When SnGeS4 (I-4) (+2.4% uniaxial strain along [100], other dimensions held) is calculated with GGA-PBEsol, the calculated energy gap is 2.04 eV.